With DFT (PBEsol), we obtain for a thin (001)-oriented layer of NiPd2 (roughly 12 Å in thickness, a {110} face of the cubic parent, outermost palladium substituted with copper) a vacuum work function of 4.6 eV. Calculations on cubic BaPdSr3 (space group Pm-3m) with PET-OMat-S (machine-learned potential) yield a formation energy of -0.3 eV per atom. With DFT (PBEsol), we obtain for RuO2 (space group P42/mnm) a D(E) averaged from about 0.2 eV below to about 0.2 eV above E_F of 0.582 states/eV per atom. Calculations on the (110) surface of Sc2HfIn (space group P4/mmm) (9.2 Å film) with DFT-LDA yield a D(E) averaged from about 0.2 eV below to about 0.2 eV above E_F of 1.208 states/eV per atom. Calculations on tetragonal AgB2Cu4Pd11 (space group P4/mmm) (middle pair) with r2SCAN+rVV10 yield a D(E) averaged from about 0.4 eV below to about 0.4 eV above E_F of 0.444 states/eV per atom. With DFT (PBEsol), we obtain for tetragonal MgTe2Zn(110) surface (space group I-42d) (slab thickness = 20.0 Å) a calculated minimum direct band gap of 1.969 eV. Calculations on tetragonal AlCr4V (space group P4/mmm) with PBEsol+DMFT yield a largest paramagnetic-state d-shell local moment at long times of 0.520 μB, a max. d-shell μ_inst of 2.064 μB and a quasiparticle mass enhancement factor m*/m_b of 1.388. Calculations on trigonal AsGaInN(11-20) surface (space group P3m1) (slab thickness = 3.8 Å) with WC (remark: doubtful: it includes the strain energy of another functional's geometry) yield a γ_surf of 0.6 J/m². With MS0, we obtain for monoclinic Al2In3PSb4 (space group Cm) a calculated largest spacing between adjacent energy levels near the Fermi level of 0.516 eV and a calculated gap between the highest occupied and lowest unoccupied levels of 0.516 eV. With DFT (PBEsol), we obtain for orthorhombic TiZnZr4(100) surface (space group Cmmm) (slab thickness = 10.8 Å) a vacuum work function of 3.8 eV. Calculations on a (100) film of IrNi3B2 (about 11 Å thick ({111} on the underlying cubic axes)) with DFT (PBEsol) yield a vacuum work function of 5.2 eV. Calculations on the point defect Bi_Si in HP3-S2Si (1 of 16 replaced) with vdW-DF-cx yield a calculated largest spacing between adjacent energy levels near the Fermi level of 1.680 eV and a calculated gap between the highest occupied and lowest unoccupied levels of 0.043 eV. With HSE06 hybrid DFT, we obtain for the point defect V_Pt^{0} (next to 1 Al, 2 Ge, 4 Pt and 4 Sc) in orthorhombic AlGePt4Sc2 (space group Amm2) (calculated in a cell of 24 atoms) a D(E) averaged from about 0.4 eV below to about 0.4 eV above E_F of 0.252 states/eV per atom. Calculations on a free-standing 2D crystal of hexagonal OPb (space group P63mc) (number of layers: 1) with r2SCAN+rVV10 yield a cleavage energy E_cl of 0.3 J/m². Calculations on the point defect As_N in cubic AtH4N (space group P-43m) (1 of 8 replaced) with r2SCAN meta-GGA yield a ΔE_sub of 3.0 eV. Calculations on orthorhombic C5Mo2Si3 (space group Imm2) with HSE06 hybrid DFT yield a D(E) averaged from about 0.2 eV below to about 0.2 eV above E_F of 0.147 states/eV per atom. Calculations on the point defect Gd_Ta in orthorhombic O5Ta2 (space group Cmmm) (1 of 12 replaced) with PBEsol+SOC yield a total spin magnetic moment of the cell of 4.958 μB, a max. atomic spin moment m_s of 6.672 μB and a maximum absolute local orbital moment of 0.024 μB. With SCAN+rVV10, we obtain for Al substituting for Pt (site 3 of 4) in SnPt4S7Se3 (space group P3m1) (1 in 12) a ΔE_sub of -1.2 eV. Calculations on the point defect S_Cl in cubic ClCuH3N (space group I213) (1 of 8 replaced) with DFT-LDA yield a total spin magnetic moment of the cell of 0.999 μB and a max. atomic spin moment m_s of 0.199 μB. Calculations on the point defect Bi_Hf in monoclinic HfSe2TaTe2 (space group P2/m) (1 of 4 replaced) with r2SCAN meta-GGA (remark: doubtful: it includes the strain energy of another functional's geometry) yield a ΔE_sub of 3.4 eV. Calculations on the (100) surface of PtSnTe (space group Pca21) (13.0 Å film) with r2SCAN meta-GGA yield a D(E) averaged from about 0.2 eV below to about 0.2 eV above E_F of 0.357 states/eV per atom. Calculations on tetragonal Co4Ge6Ti (space group I-42m) with DFT (PBEsol) yield an elastic modulus C33 of 268.1 GPa, an elastic modulus C44 of 75.63 GPa, a Poisson's ratio (Voigt–Reuss–Hill average) of 0.318, a longitudinal sound speed in the polycrystalline material of 5.651 km s⁻¹, a transverse elastic wave velocity in the polycrystal of 2.920 km s⁻¹ and a Debye temperature from elastic constants of 402.0 K. Calculations on orthorhombic AlSZr3 (space group Cmcm) with r2SCAN meta-GGA yield a D(E) averaged from about 0.4 eV below to about 0.4 eV above E_F of 0.637 states/eV per atom. With r2SCAN meta-GGA, we obtain for the (100) surface of Rh3Sn (space group I4/mmm) (7.9 Å film) a vacuum work function of 4.7 eV.